r2SCAN on r2SCAN+rVV10 geometries predicts that an O atom (in Cl2MoO; bonded to Mo) of reacted MoO2Cl2 (split into Cl2MoO (on N) and O (on Si)) on Si(100)-(2×1) with every dimer capped by one NH<sub>2</sub> and one H, the NH<sub>2</sub> groups aligned on one side of the row (coverage 0.85 × 10¹⁴ cm⁻²) (remark: other products may be lower) has a net Bader charge of the oxygen atom in the ground state of -0.78 e, a Bader charge of O with the core hole (hole charge included) of -0.50 e and a screening electrons gained by the adsorbate with the core hole (Bader count, which overstates charge transfer) of 0.34.
transition-state theory on r2SCAN+rVV10 gives MoCl5 adsorbed on a full inhibitor layer of hexanethiol (bound by HexSH + OH* → C6H13S* + H2O; 4.5 per nm²) on amorphous Al<sub>2</sub>O<sub>3</sub> surface with an OH density of 7.2 nm⁻² (lateral cell area: 1.11 nm²) (remark: not checked against measurements; one patch of a glass that a learned potential made; the adsorbed precursor has a lower state, perhaps behind a barrier; the slab has a lower form; with estimated vibrations) a log10 k<sub>des</sub> (k<sub>des</sub> in s⁻¹) for desorption of the intact molecule at 250 °C of 12.6.
transition-state theory on r2SCAN+rVV10 predicts that the reaction Ru(EtCp)* + H2 → RuH(EtCp)* + H* (with that H on an atom that held the fragment) on a-HfO<sub>2</sub> (6.7 OH/nm²) after the reaction O-H* + Ru(EtCp)2 → O-Ru(EtCp)* + EtCpH (1.19 nm² supercell, gas pressure 10 Pa) (remark: not checked against measurements; one patch of a glass that a learned potential made; the adsorbed molecule has a nearly broken bond; the product can fall back, so it assumes a further step that takes 1 s; the reference surface relaxed to a lower form; with estimated vibrations) has a log10(r<sub>net</sub> / s⁻¹) per site at 150 °C, competing reactions neglected of -17.7, a log10(r<sub>net</sub> / s⁻¹) per site at 250 °C, competing reactions neglected of -16.3, a log10(r<sub>net</sub> / s⁻¹) per site at 350 °C, competing reactions neglected of -15.4 and a log10(r<sub>net</sub> / s⁻¹) per site at 450 °C, competing reactions neglected of -14.7.
r²SCAN predicts that an In atom (bonded to 5 O; 3.70 Å from the defect) at interstitial H (charge -1; as a hydroxyl; nearest metals In at 2.4 Å, In at 2.5 Å, In at 2.6 Å, In at 2.9 Å and In at 3.1 Å) in non-crystalline In–Ga–Zn oxide with [In]:[Ga]:[Zn] = 10:1:1 (remark: not checked against measurements; a learned potential made the glass; it may ionize in a larger cell; metals trap two of the electrons, and in HSE06 such forms are almost never as stable as charge +1; without the cell's charged background, about 0.2 eV higher per unit of positive charge; with the core hole its sign may differ) has an initial-state In 1s core-level shift (CLS) from the mean In binding energy in the defect-free film of 0.11 eV and an initial-state indium 1s core-electron binding energy minus that of the same atom without the defect of 0.02 eV.
rev-vdW-DF2 predicts that the dissociation of adsorbed HCHO into adsorbed HCO and H on the Al/Ni-terminated NiAl(110) surface (remark: this method missed its lab check) has an intrinsic activation energy of the surface step, from the adsorbed reactant of 0.73 eV and a transition-state energy relative to the gas-phase reactant of -0.49 eV.
transition-state theory on rev-vdW-DF2//r2SCAN+rVV10 predicts that the etch step (*N)2(*NH)Si(NH2) + FNO(g) → (*N)2(*NH)SiF + NH2(NO)(g) (FNO replacing NH2) on β-Si<sub>3</sub>N<sub>4</sub>(0001) surface with 6.0 NH<sub>2</sub> and 6.0 NH groups per nm² (lateral cell area of 1.50 nm²) (remark: r2SCAN+rVV10 missed its lab check on barriers; a lower path may exist) has a log10 of the pseudo-first-order rate constant in s⁻¹ per free site, from the gas at 1 Torr and 25 °C of -7.8, a log10 of the pseudo-first-order rate constant in s⁻¹ per free site, from the gas at 1 Torr and 250 °C of -4.3, a log10 of the pseudo-first-order rate constant in s⁻¹ per free site, from the gas at 1 Torr and 600 °C of -2.3, a log10 of the rate coefficient in s⁻¹ for crossing the activation barrier from the adsorbed state, 25 °C of -2.8, a log10 of the rate coefficient in s⁻¹ for crossing the activation barrier from the adsorbed state, 250 °C of 3.2 and a log10 of the rate coefficient in s⁻¹ for crossing the activation barrier from the adsorbed state, 600 °C of 6.4.
LAK on r2SCAN geometries gives an H atom (neighbours Zn at 1.59 Å (which has 3 O), Ga at 1.79 Å (4 O); nearest O at 2.53 and 2.55 Å) at interstitial H (charge -1; as H on metal; nearest metals Zn at 1.6 Å, Ga at 1.8 Å, In at 3.1 Å, Ga at 3.2 Å and Ga at 3.2 Å) in amorphous In-Ga-Zn oxide (In:Ga:Zn = 1:2:1) (remark: such values missed their lab check, which had only other elements; a learned potential made the glass; usually not the lowest form at this charge) a ²H C_Q of 0.072 MHz and a quadrupolar asymmetry of 0.39.
rev-vdW-DF2 gives a vacancy of N in free-standing monolayer ZrNCl (β) (remark: depends on the cell's size; not checked against measurements) an uncharged-defect formation energy (μ from N<sub>2</sub> gas) of 3.14 eV.
HSE predicts that Mg-doped wurtzite ZnO with Mg on 75% of cation sites (cell and ions relaxed to zero stress, one Mg<sub>36</sub>Zn<sub>12</sub>O<sub>48</sub> SQS cell, single ferroelectric domain) (remark: not checked against measurements) has an e33 piezoelectric coefficient of 1.60 C/m², an e31 piezoelectric coefficient of -0.63 C/m², an e15 piezoelectric coefficient of -0.40 C/m² and a clamped-film piezoelectric coefficient e<sub>31</sub>,f of -1.59 C/m².
binary-encounter-Bethe (BEB) theory on Hartree-Fock orbitals with an ωB97M-V threshold predicts that gaseous MoF5(SH) (name: pentafluoro(sulfanyl)molybdenum) (remark: not checked against measurements; Hartree-Fock's electronic state may differ from DFT's) has a total electron-impact ionization cross section Q<sub>ion</sub>(12 eV) of 0.0999 Å², a total electron-impact ionization cross section Q<sub>ion</sub>(15 eV) of 0.539 Å², a total electron-impact ionization cross section Q<sub>ion</sub>(20 eV) of 1.67 Å², a total electron-impact ionization cross section Q<sub>ion</sub>(30 eV) of 5.04 Å², a total electron-impact ionization cross section Q<sub>ion</sub>(50 eV) of 8.72 Å² and a total electron-impact ionization cross section Q<sub>ion</sub>(70 eV) of 10.2 Å².
r2SCAN+rVV10 predicts that the polar Pca2₁ phase of HfO<sub>2</sub> with 6.25 cat.% Y and compensating vacancies on 1.56% of O sites ((111) film, equibiaxial strain +3%, one SQS realization, cell contents Hf<sub>30</sub>Y<sub>2</sub>O<sub>63</sub>) (remark: not checked against measurements) has a ⟨ε^S⟩, static relative permittivity of 26.9, a static dielectric constant perpendicular to the film plane at constant strain of 24.7, an average high-frequency dielectric constant ε<sub>∞</sub> of 4.64, an ε<sub>a</sub> at fixed strain (static, long axis) of 20.5, a κ along b (static, fixed strain) of 28.1 and a static relative permittivity ε<sub>r</sub> along the polar c-axis at constant strain of 32.3.
HSE06 on r2SCAN geometries gives an O atom (bonded to 3 Zn; to 4 Zn without the defect; 3.17 Å from the defect) at an O vacancy (charge 0; the missing O was bonded to 1 Ga and 3 Zn; nearest metals Zn at 1.5 Å, Ga at 1.7 Å, Zn at 2.0 Å, Zn at 3.1 Å and Zn at 3.2 Å) in amorphous ternary oxide containing gallium and zinc in a mole ratio of 1 to 2 (remark: such values missed their lab check; a learned potential made the glass; the sign means little, as η is near 1) a ¹⁷O C_Q of -4.21 MHz.
HSE06 ΔSCF predicts that an N atom (bonded to 3 Si at 1.69 to 2.14 Å; 2.7 Å from the defect's centre; 3.4 Å into the amorphous Si3N4 from the interface at the Ga face (0001) of GaN) at an N vacancy (charge -1; 3.7 Å into the amorphous Si3N4 from the interface at the Ga face (0001) of GaN) in a stack of GaN/Si<sub>3</sub>N<sub>4</sub> heterostructure formed on the polar surfaces of GaN (remark: atoms' shifts narrowly missed their lab check; one small model of the interface; includes a wider rearrangement of the stack; atoms move off their sites; includes this model's interface dipole; not converged with the cell's size) has a N 1s CLS vs. the mean BE in the defect-free GaN interior of -1.36 eV.
rev-vdW-DF2 gives the RhH(PF<sub>3</sub>)<sub>2</sub>* → Rh(PF<sub>3</sub>)<sub>2</sub>* + H* step on the Si-terminated RhSi(011) slab (MnP prototype, axes b < a < c) (remark: this method missed its lab check) an intrinsic activation energy of the surface step, from the adsorbed reactant of 0.39 eV.
r2SCAN with semicore states gives a Ga atom (bonded to 4 O at 1.80 to 1.91 Å) (the lower in coupling of 2 such) in low-density amorphous InGaZnO<sub>4</sub> (5.53 g/cm³) (pristine, quenched model 5) (remark: such values missed their lab check; a learned potential made the glass) a ⁷¹Ga quadrupolar coupling constant C_Q of 19.9 MHz.
DLPNO-CCSD(T)/CBS//B3LYP-D4 plus ωB97M-V/SMD solvation gives the aqueous cleavage of the B-O bond of [B(OH)2(OOH)-OH]⁻ by H2O2 (keeping its O-O bond) (3 further explicit waters, etchant at 1 mol/L, dissociative path) (remark: this method missed its lab check) an effective activation Gibbs energy at 25 °C (maximum rise above the lowest preceding minimum, reactants included) of 70.7 kJ/mol and a log10 of the reaction rate per bond in 1/s from the Eyring equation at 25 °C with 1 M etchant of 0.4.
GGA-PBEsol gives W(110) with 25% of its top-layer atoms replaced by Co (remark: the added element's arrangement is assumed) a WF of 4.7 eV.
rev-vdW-DF2 predicts that the reaction COH* → CO* + H* on Al/Rh-terminated RhAl(110) has a d(O–H) at the transition state for the bond being cleaved of 1.27 Å, a ν‡ (magnitude of the imaginary frequency, fixed slab) of 1632 cm^-1, a net charge on the adsorbate at the saddle point (Bader partitioning) of -0.32 e and a ZPE correction to the forward barrier of -0.19 eV.
HISS + one-dimensional multiphonon theory with HSE06 coupling predicts that the As<sub>O</sub> defect in α-quartz SiO<sub>2</sub> (No. 154) (total magnetization (μB): 1 for q = 0, 0 for q = -1) (remark: a lower state was found; depends on where the coupling is taken; such values missed their lab check badly, and real capture can be far faster) has a direct multiphonon electron capture cross-section at 300 K, charge state 0 of 8.4e-23 cm².
ωB97M-V/SMD//B3LYP-D4 gives aqueous-phase scission of the germanium–tin bond in GeH<sub>3</sub>-SnH<sub>3</sub> (a molecular model for GeSn) by the HF<sub>2</sub>⁻ ion (reactants plus 3 explicit H2O, etchant conc. 1 M, direct non-adduct route) (remark: this method missed its lab check; the change with temperature is unreliable) an effective activation Gibbs energy at 80 °C (maximum rise above the lowest preceding minimum, reactants included) of 132.3 kJ/mol and a log10 of the reaction rate per bond in 1/s from the Eyring equation at 80 °C with 1 M etchant of -6.7.
scalar-relativistic PBE0 gives an isolated pair of neutral N and Hf atoms (lowest electronic state found, classical scattering by the repulsive part of the potential, by centre-of-mass energy) (remark: not checked against measurements) a momentum transfer cross-section σ<sub>mt</sub> at a collision energy of 100 eV of 2.62 Å², a momentum transfer cross-section σ<sub>mt</sub> at a collision energy of 300 eV of 1.64 Å², a momentum transfer cross-section σ<sub>mt</sub> at a collision energy of 1000 eV of 0.841 Å² and a momentum transfer cross-section σ<sub>mt</sub> at a collision energy of 3000 eV of 0.402 Å².
r2SCAN-D4//ωB97X-D3(BJ) predicts that electron-impact cracking of P<sub>2</sub>H<sub>4</sub> gas to PH<sub>2</sub>PH⁺ + H + 2e⁻ (parent molecule: diphosphane) (remark: not checked against measurements) has a thermochemical threshold at 0 K of 11.20 eV.
HSE predicts that oxygen vacancy in amorphous In–Ga–Zn–O (In:Ga:Zn = 3:2:1) (sample #3 (174 atoms), Fermi level at the CBM, relative to ½O<sub>2</sub>) (remark: a learned potential made the glass; not checked against measurements; corrected for the glass's own relaxation) has a sum of the lowest formation energy and the long-range migration barrier, charge +2 of 3.06 eV.
r²SCAN predicts that an O atom (bonded to 2 In and 1 Zn; 3.05 Å from the defect) at an O vacancy (charge 0; the missing O was bonded to 2 In and 2 Zn; nearest metals In at 2.1 Å, Zn at 2.1 Å, Zn at 2.6 Å, In at 3.2 Å and In at 3.5 Å) in amorphous In-Ga-Zn oxide (In:Ga:Zn = 4:2:3) (remark: such values missed their lab check; a learned potential made the glass; it may ionize in a larger cell; includes a lasting rearrangement of the glass) has a ¹⁷O C_Q of -4.70 MHz and a quadrupolar asymmetry of 0.64.
GGA-PBEsol gives Sc-doped wurtzite GaN with Sc on 41.7% of cation sites ((0001) film, equibiaxial strain +2%, one SQS realization, cell contents Ga<sub>28</sub>Sc<sub>20</sub>N<sub>48</sub>) (remark: not checked against measurements) an open-circuit LA velocity along c, v<sub>L</sub>^D of 6.41 km s⁻¹.
ωB97X-D3(BJ) gives the homogeneous gas-phase silylation step Ir(CH<sub>2</sub>CHCH<sub>2</sub>)(CO)<sub>3</sub> + SiH<sub>4</sub> → Ir(SiH<sub>3</sub>)(CO)<sub>3</sub> + CH<sub>3</sub>CHCH<sub>2</sub> a S(products) − S(reactants) at 298 K and 1 bar of 57.4 J/(mol K) and a vibrational zero-point term in Δ<sub>r</sub>H of 5.1 kJ/mol.
r2SCAN + Landauer transport gives the (41-53) twin boundary in WC-type MoP (remark: this method missed its lab check on pure metals' clean boundaries) a specific resistance (resistance × area) of 2.37 fΩ m², a mean electron reflectance of 60.8 % and a Landauer conductance per unit area of 0.2560 ×10¹⁵ S/m².
rev-vdW-DF2 gives an ordered monolayer of the alkyne C14H26 (R-C≡CH → RCC* + ½ H2, R = dodecyl) on unmodified cobalt (0001) (1-molecule cell, 4.76 molecules/nm²) (remark: this kind of calculation missed its lab check; such tilts were far too large) a tail tilt angle θ from the surface normal of 34 degrees.
r2SCAN+rVV10//PBE0-D3(BJ) predicts that the gas-phase reaction Al(CH3O)(CH3)2 → AlH(CH3)2 + HCHO (remark: the same calculation in ωB97M-V missed its lab check on main-group barriers; the saddle lies below the separated products) has an activation enthalpy at 298 K (one step) of 183.9 kJ/mol.
RPBE ΔSCF on r2SCAN+rVV10 geometries predicts that a C atom (in C9H9O3Ru; bonded to 2 H, C and Ru; C-C 1.42 Å, C-Ru 2.25 Å) of the adsorbed product of the step Ru(dmbd)(CO)3 → C9H9O3Ru* + H* (Ru(dmbd)(CO)3 dissociates at a C-H bond of one of the diene's methyls; dmbd = 2,3-dimethylbutadiene) on O-precovered Ru(0001) (0.25 ML, hcp sites, 2×2) (coverage 0.99 × 10¹⁴ cm⁻²) (remark: not checked against measurements; the product may have lower forms) has a core-level C 1s binding-energy shift (relative to C bonded to 2 H, C and Ru in gaseous Ru(dmbd)(CO)3, after adding the adsorbate-free surface's work function) of -0.37 eV.
transition-state theory on rev-vdW-DF2//r2SCAN+rVV10 predicts that H2O adsorbed on a full inhibitor layer of acetylacetone (enol) (bound by Hacac → C5H7O2* + ½ H2; 2.7 per nm²) on bare Cu(111) slab (lateral cell area: 1.48 nm²) (remark: r2SCAN+rVV10 missed its lab check on layers' densities and losses; includes a rearrangement of the surface) has an activation energy for molecular desorption from the Arrhenius equation at 250 °C of 0.58 eV, a log10 k<sub>des</sub> (k<sub>des</sub> in s⁻¹) for desorption of the intact molecule at 150 °C of 10.0, a log10 k<sub>des</sub> (k<sub>des</sub> in s⁻¹) for desorption of the intact molecule at 250 °C of 11.4, a log10 k<sub>des</sub> (k<sub>des</sub> in s⁻¹) for desorption of the intact molecule at 350 °C of 12.3 and a log10 k<sub>des</sub> (k<sub>des</sub> in s⁻¹) for desorption of the intact molecule at 450 °C of 12.9.
r2SCAN-D4//ωB97X-D3(BJ) predicts that the gas-phase dissociative ionization e⁻ + Ru(CO)3 → Ru(CO)2⁺ + CO + 2 e⁻ (remark: not checked against measurements) has a thermochemical threshold at 0 K of 9.51 eV.